Simulation summary

antipolar orthorhombic (Pbca) HfO2 with Sr on 3.12% of the cation sites and compensating vacancies on 1.56% of the O sites, clamped to the polar phase's (111) plane at 0% biaxial strain, in its own lowest orientation, one quasi-random Hf31SrO63 cell
functional: LDA
remark: not checked against measurements
short lattice constant of the pseudocubic cell: 4.968 Å
intermediate axis length of the pseudocubic unit cell: 5.027 Å
maximum pseudocubic lattice parameter: 5.193 Å

polar orthorhombic (Pca21) Hf0.5Zr0.5O2 with Y on 6.25% of the cation sites and compensating vacancies on 1.56% of the O sites, epitaxial constraint: polar phase (111), biaxial strain -1%, orientation of lowest energy for this phase, 1 SQS, Hf15Zr15Y2O63
functional: LDA
remark: not checked against measurements
short lattice constant of the pseudocubic cell: 5.005 Å
intermediate axis length of the pseudocubic unit cell: 5.028 Å
maximum pseudocubic lattice parameter: 5.180 Å

orthorhombic Hf0.75Zr0.25O2 (space group Pbca, antipolar), cell and ions relaxed to zero stress, single Hf24Zr8O64 SQS cell
functional: r²SCAN+rVV10
short lattice constant of the pseudocubic cell: 5.002 Å
intermediate axis length of the pseudocubic unit cell: 5.057 Å
maximum pseudocubic lattice parameter: 5.229 Å

antipolar Pbca phase of Hf0.5Zr0.5O2 with Cd substituted on 3.12% of the cation sites and 1.56% of the O sites vacant for charge compensation, cell and ions relaxed to zero stress, single Zr16Hf15CdO63 SQS cell
functional: GGA-PBEsol
remark: not checked against measurements
short lattice constant of the pseudocubic cell: 5.008 Å
intermediate axis length of the pseudocubic unit cell: 5.079 Å
maximum pseudocubic lattice parameter: 5.237 Å

tetragonal (P42/nmc) ZrO2 doped with Ge on 6.25% of the cation sites, plus uncompensated vacancies on 1.56% of the O sites, cell and ions relaxed to zero stress, single Zr30Ge2O63 SQS cell
functional: LDA
remark: not checked against measurements
short lattice constant of the pseudocubic cell: 5.026 Å
intermediate axis length of the pseudocubic unit cell: 5.035 Å
maximum pseudocubic lattice parameter: 5.105 Å

antipolar orthorhombic (Pbca) ZrO2 with Y on 12.5% of the cation sites and compensating vacancies on 3.12% of the O sites, with the dopants filling adjacent cation planes in turn, normal to the polar phase's c axis, stress-free, Zr28Y4O62 cell
functional: r²SCAN
short lattice constant of the pseudocubic cell: 5.098 Å
intermediate axis length of the pseudocubic unit cell: 5.159 Å
maximum pseudocubic lattice parameter: 5.264 Å

lutetium and niobium co-doped Hf0.5Zr0.5O2, antipolar orthorhombic phase (Pbca), at 12.5% and 12.5% of cation sites, respectively, cell and ions relaxed to zero stress, single Hf12Zr12Lu4Nb4O64 SQS cell
functional: r²SCAN
remark: not checked against measurements
short lattice constant of the pseudocubic cell: 5.026 Å
intermediate axis length of the pseudocubic unit cell: 5.088 Å
maximum pseudocubic lattice parameter: 5.248 Å

polar orthorhombic (Pca21) Hf0.5Zr0.5O2 with Ge on 6.25% of the cation sites, clamped to the polar phase's (111) plane at -2% biaxial strain, in its own lowest orientation, one quasi-random Hf15Zr15Ge2O64 cell
functional: r²SCAN+rVV10
remark: not checked against measurements
short lattice constant of the pseudocubic cell: 4.980 Å
intermediate axis length of the pseudocubic unit cell: 5.018 Å
maximum pseudocubic lattice parameter: 5.239 Å

Si-doped monoclinic HfO2 (P21/c) with 3.12% of cation sites doped and uncompensated O vacancies on 1.56% of O sites, cell and ions relaxed to zero stress, single Hf31SiO63 SQS cell
functional: r²SCAN
remark: not checked against measurements
short lattice constant of the pseudocubic cell: 5.132 Å
intermediate axis length of the pseudocubic unit cell: 5.158 Å
maximum pseudocubic lattice parameter: 5.317 Å

Er-substituted m-phase ZrO2 (P21/c) with an Er cation fraction of 12.5% and a compensating O-vacancy fraction of 3.12%, cell and ions relaxed to zero stress, single Zr28Er4O62 SQS cell
functional: r²SCAN+rVV10
remark: not checked against measurements
short lattice constant of the pseudocubic cell: 5.175 Å
intermediate axis length of the pseudocubic unit cell: 5.234 Å
maximum pseudocubic lattice parameter: 5.327 Å

P21/c-HfO2, on a (101) polar-phase template at 0% epitaxial strain, each phase in its own minimum-energy orientation
functional: LDA
remark: not checked against measurements; the monoclinic phase is strongly distorted
short lattice constant of the pseudocubic cell: 4.977 Å
intermediate axis length of the pseudocubic unit cell: 5.102 Å
maximum pseudocubic lattice parameter: 5.434 Å

antipolar ZrO2 (orthorhombic, Pbca, No. 61) with cation-site occupancies of 12.5% Gd and 6.25% Ti and a compensating O-site vacancy fraction of 3.12%, cell and ions relaxed to zero stress, single Zr26Gd4Ti2O62 SQS cell
functional: LDA
remark: not checked against measurements
short lattice constant of the pseudocubic cell: 5.030 Å
intermediate axis length of the pseudocubic unit cell: 5.080 Å
maximum pseudocubic lattice parameter: 5.215 Å